* wurtzite CdS (P63mc), +1% uniaxial strain along [11-20]: GGA-PBEsol calculated smallest direct gap 1.064 eV; vs experimental value: unstrained CdS (wurtzite, P63mc): band gap = 2.42 eV (at Γ)
* SnMnBr$_6$ (R-3, rhombohedral): GGA-PBEsol net spin moment 0.00 μB/atom
* Ag3As (Pm-3m): r²SCAN atomic volume 30.3 Å³/atom
* Ga$_3$AgRh$_2$ (P4/mmm, tetragonal): GGA-PBEsol basal-plane ρλ 18.75 10⁻¹⁶ Ω m², ρλ along the c-axis 14.25 10⁻¹⁶ Ω m², Poisson's ratio (Voigt–Reuss–Hill average) 0.383, speed of sound (longitudinal, polycrystalline) 4.455 km s⁻¹, polycrystalline shear wave velocity 1.943 km s⁻¹, Debye temperature from elastic wave velocities 268.2 K
* ordered Ta$_{0.5}$Nb$_{0.5}$F$_4$ (Cmmm, orthorhombic): HSE06+D3(BJ) (remark: doubtful) hole eff. mass (directional harmonic avg.) 8.271 m0
* Li$_4$SrP$_2$ (R-3m, rhombohedral): HISS calculated smallest direct gap 2.850 eV
* AlNiPtMg (F-43m, cubic): GGA-PBEsol atomic volume 13.7 Å³/atom
* germanium(IV) selenide (I-42d, tetragonal), biaxial ε$_∥$ = +1.5%, (110) plane: r²SCAN ε$_s$ 9.2
* Cu$_2$AgSbTe$_4$ (I-42m, tetragonal), biaxial ε$_∥$ = -1.5%, (110) plane: r2SCAN+D3(BJ) atomic volume 28.5 Å³/atom
* GaMnTi (I4mm, tetragonal): GGA-PBEsol atomic volume 13.3 Å³/atom
* ZnPd$_3$Ag$_2$ (P4/mmm, tetragonal): r2SCAN+rVV10 electronic DOS in a window of about ±0.2 eV centered on the Fermi energy 0.288 states/eV per atom
* SnCaSe$_2$ (C2/m, monoclinic): r²SCAN atomic volume 26.8 Å³/atom
* In3BP2As2 (Amm2): r²SCAN lowest zone-center optical phonon frequency (negative if imaginary) -98.62 cm-1
* Ca3BiBrCl2 (P4/mmm): GAM hole eff. mass (directional harmonic avg.) 0.339 m0, G$_{VRH}$ 17.77 GPa, modulus of elasticity (Hill average) 43.93 GPa, single-crystal elastic constant C11 59.39 GPa, single-crystal elastic constant C12 10.63 GPa
* Zn$_3$Cd$_4$Se$_7$ (R3m, rhombohedral): PET-OMat-S (machine-learned potential) ΔH$_f$ -0.64 eV per atom
* ZnCdMg$_2$O$_4$ (R-3m, rhombohedral): MACE-MPA-0 (machine-learned potential) lowest zone-center optical phonon frequency (negative if imaginary) 85.31 cm-1